{"formula": "alpha-GeSe", "sg": "Pnma, orthorhombic", "case": "interstitial zinc atom (Zn_{i})", "xc": "HSE06", "remark": "a further charge may be stable; a lower state may be missing; this method missed its lab check", "most positive thermodynamically stable charge state [e]": 2, "lower limit of the stable charge states [e]": 0.00}
{"formula": "2H-MoS2", "sg": "P63/mmc, hexagonal", "case": "lithium-on-molybdenum substitution (Li_{Mo})", "xc": "DD-RSH-CAM", "most positive thermodynamically stable charge state [e]": 0.00}
{"formula": "ordered InAs0.25P0.75", "sg": "P-43m, cubic", "case": "interstitial chlorine atom (Cl_{i}), chemically ordered alloy", "xc": "HSE06", "remark": "a lower state may be missing; this method missed its lab check", "most positive thermodynamically stable charge state [e]": 1, "lower limit of the stable charge states [e]": -1}
{"formula": "α-Sb2Te3", "case": "hydrogen-on-tellurium substitution (H_{Te}), Wyckoff 6c, CN = 3 (Sb), d_avg = 3.00 Å", "xc": "r2SCAN+rVV10 with HSE06 band edges", "remark": "a lower state may be missing; a charge may not be stable; a further charge may be stable; this method missed its lab check", "most positive thermodynamically stable charge state [e]": 1}
{"formula": "diamond cubic Si", "sg": "Fd-3m", "case": "Pd on Si's site", "xc": "HSE06", "remark": "a further charge may be stable", "most positive thermodynamically stable charge state [e]": 0.00, "lower limit of the stable charge states [e]": -1}
{"formula": "monoclinic ZrO2", "sg": "P21/c, monoclinic", "case": "barium-on-zirconium substitution (Ba_{Zr})", "xc": "r2SCAN with HSE06 band edges", "remark": "a charge may not be stable; the carriers may be the host's own; a further charge may be stable", "most positive thermodynamically stable charge state [e]": 2}
{"formula": "Al on W's site in free-standing monolayer 2H-WS2", "xc": "HSE06", "remark": "a charge is only barely stable", "maximum stable defect charge q_max [e]": 1, "lower limit of the stable charge-state range [e]": -2}
{"formula": "zinc-blende Ge0.5Si0.5", "case": "antimony-on-germanium substitution (Sb_{Ge})", "xc": "r2SCAN with HSE06 band edges", "remark": "a further charge may be stable; this method missed its lab check", "most positive thermodynamically stable charge state [e]": 1, "lower limit of the stable charge states [e]": 0.00}
{"formula": "ordered Ga0.125Al0.875N", "sg": "Cm, monoclinic", "case": "germanium-on-aluminum substitution (Ge_{Al}), alloy with ordered site occupancy, 4b crystallographic site with 4 adjacent nitrogen atoms, 1.89 Å away on average", "xc": "DD-RSH-CAM", "remark": "this method missed its lab check", "most positive thermodynamically stable charge state [e]": 1, "lower limit of the stable charge states [e]": -1}
{"formula": "alpha-Ga2O3", "sg": "R-3c, rhombohedral", "case": "interstitial nitrogen atom (N_{i})", "xc": "r2SCAN with HSE06 band edges", "remark": "a lower state may be missing; a further charge may be stable", "most positive thermodynamically stable charge state [e]": 5, "lower limit of the stable charge states [e]": -1}
{"formula": "wurtzite BeO", "case": "phosphorus-on-beryllium substitution (P_{Be})", "xc": "r2SCAN with HSE06 band edges", "most positive thermodynamically stable charge state [e]": 3, "lower limit of the stable charge states [e]": -3}
{"formula": "alpha-Al2O3", "case": "zinc-on-aluminum substitution (Zn_{Al})", "xc": "HSE06", "remark": "a lower state may be missing; a further charge may be stable; not checked against measurements", "most positive thermodynamically stable charge state [e]": 1, "lower limit of the stable charge states [e]": -1}
{"formula": "wurtzite CdSe", "case": "indium-on-cadmium substitution (In_{Cd})", "xc": "HSE06", "remark": "this method missed its lab check", "most positive thermodynamically stable charge state [e]": 1, "lower limit of the stable charge states [e]": 0.00}
{"formula": "monoclinic HfO2", "case": "strontium-on-hafnium substitution (Sr_{Hf})", "xc": "DD-RSH-CAM", "most positive thermodynamically stable charge state [e]": 2, "lower limit of the stable charge states [e]": -2}
{"formula": "tetragonal BaTiO3", "sg": "P4mm", "case": "Fe on Ti's site", "xc": "DD-RSH-CAM", "remark": "the perfect host is probably unstable at 0 K; this method missed its lab check", "most positive thermodynamically stable charge state [e]": 2, "lower limit of the stable charge states [e]": -2}
{"formula": "B4C", "sg": "Cm, monoclinic", "case": "interstitial zinc atom (Zn_{i})", "xc": "DD-RSH-CAM", "remark": "a lower state may be missing; this method missed its lab check", "most positive thermodynamically stable charge state [e]": 2, "lower limit of the stable charge states [e]": -2}